## Ca₂PtSi₃ in #69
r2SCAN results
bulk modulus B0: 81 GPa

## CaPtSiO₅ in #19, neutral missing O atom
r2SCAN results
vacancy-induced change in total magnetic moment: 0.00 μB

## V2WO8 in P-3m1
r²SCAN+D4 results
bulk modulus B0: 45 GPa

## LaI2F in I4/m, (120) surface
r²SCAN+rVV10 results
E_surf: 0.08 J/m2